Ag4C4N4Te3S (Pm) / TPSS (remark: doubtful: it includes the strain energy of another functional's geometry) / energy of mixing ΔE_mix (reference states: AgCNS and AgCNTe, both in space group Pnnm) 5.290 meV per atom